Computed values

Crystal	Space group	Theory	Electronic permittivity by r2SCAN
ThCuCsSe3	Cmcm	DFT (r2SCAN)	5.49
AuCsO2	Cmcm	DFT (r2SCAN)	3.36
WCa2PN5	Cc	DFT (r2SCAN)	4.79
BaMg2Bi2	P-3m1	DFT (r2SCAN)	10.51
Sr4OCl6	P6_3mc	DFT (r2SCAN)	2.95
ZnHgRb2F6	Fm-3m	DFT (r2SCAN)	2.58
TlF	Pbcm	DFT (r2SCAN)	3.45
BiLaBa2O6	Fm-3m	DFT (r2SCAN)	4.39
Hf3Sr4O10	I4/mmm	DFT (r2SCAN)	3.94
barite-type KClO4	-	DFT (r2SCAN)	2.19
NaAlPO4F	C2/c	DFT (r2SCAN)	2.47
BeCN2	Cm	DFT (r2SCAN)	3.53
LaRbS2	R-3m	DFT (r2SCAN)	4.37
K2TlLa3Se6	C2/m	DFT (r2SCAN)	5.61
anti-CdCl2-type Cs2O	-	DFT (r2SCAN)	4.04
WNbNaO6	R3	DFT (r2SCAN)	3.67